DFT results

DFT (r2SCAN) run on Pd5AgSn2 (Pbam), slab: large finished: adsorption energy of H by r2SCAN = -0.55 eV, adsorption energy of S by r2SCAN = -0.77 eV, adsorption energy of H less that of S by r2SCAN = 0.22 eV
r²SCANh run on triclinic Zn₈Ge₆IrNbO₂₄ (No. 2) finished: formation energy = -1.70 eV per atom
DFT (r2SCAN) run on cubic Zn₃Ti₃C (No. 227) finished: shear modulus = 98 GPa, Young's modulus = 239 GPa
DFT (r2SCAN) run on TiNb3Al8 (P4mm) finished: net magnetic moment = 0.01 μB per atom
RPBE run on orthorhombic CoMgSi(101) surface (No. 62) finished: adsorption energy of N by RPBE = 0.05 eV
RPBE run on RuSbAs (P212121), (102) surface finished: adsorption energy of H by RPBE = -0.18 eV
DFT (r2SCAN) run on monoclinic AuLaN₂ (No. 10) finished: net magnetic moment = 0.00 μB per atom
DFT (r2SCAN) run on Pr2PdHfO7 (Imma), neutral O vacancy (remark: 4f moments left out) finished: change of the net moment by a vacancy = 0.00 μB
DFT (r2SCAN) run on MgV2O4 (I41/amd), (110) surface finished: surface energy = 1.48 J/m²
hybrid DFT (HSE06) run on monoclinic W₂Zn₃TeO₁₂ (No. 13) finished: net magnetic moment = 0.00 μB per atom
DFT (r2SCAN) run on Li4Ba3SrAs4 (P-3m1) finished: volume = 26.4 Å³ per atom
DFT (r2SCAN) run on monoclinic GeTa₄Mo₄Se₁₅(001) surface (No. 8), slab: large finished: adsorption energy of H by r2SCAN = -0.25 eV
DFT (r2SCAN) run on PdRhSe2S2 (Pca21) finished: computed band gap = 0.00 eV
DFT (r2SCAN) run on rhombohedral Zr₂NiN₂Se₂(10-17) surface (No. 166) finished: surface energy = 0.95 J/m²
r²SCAN+rVV10 run on cubic radium telluride (No. 221) finished: shear modulus = 19 GPa, Young's modulus = 49 GPa
DFT (PBEsol) run on rhombohedral Sn₂InNi₂Sb (No. 166) finished: shear modulus = 35 GPa, Young's modulus = 94 GPa